We ran PBE on the (111) facet of L12 Zn3Mn (space group Pm-3m) (6.6 Å thick) (remark: not the ground state) and found that its electronic density of states near the Fermi level (within about 0.2 eV) is 0.558 states/eV per atom and its largest local magnetic moment (spin contribution) is 3.643 Bohr magnetons.